First-principles data

crystal & symmetry & theory & remark & result \\
\hline
Pd$_{2}$AlSi & Fm$\bar{3}$m & linear response in PBEsol & - & λ 0.71 \\
Rb$_{2}$Ga$_{2}$As$_{2}$O$_{7}$ & P$\bar{3}$m1 & r²SCAN+rVV10 & - & volume per atom 17.9 Å3/atom \\
LiHgBS$_{3}$ & Cc & r²SCAN+rVV10 & without LO-TO splitting & highest Γ-point phonon frequency 859 1/cm \\
Y3Ir & Pnma & DFT (r2SCAN) & - & magnetic moment per atom 0.00 μ_B/atom \\
BaIrGaGe$_{2}$ & Imm2 & DFT (r2SCAN) & - & magnetic moment per atom 0.00 μ_B/atom \\
Sc$_{3}$Al$_{2}$C$_{2}$O$_{2}$N & R$\bar{3}$m & DFT (r2SCAN) & - & mass density 3.72 g cm⁻³; formation energy ΔE$_{cp}$ relative to the most competing phases 18 meV/atom; cohesive energy (E$_{coh}$) 6.46 eV per atom \\
SrBrCl & P-62m & r²SCAN, Reuss's bound at 300 K & - & r2SCAN Reuss-averaged bulk modulus at 300 K 35 GPa \\
HgWO$_{4}$ & C2/c & hybrid DFT (HSE06) & - & calculated band gap E$_{g}$ 3.72 eV \\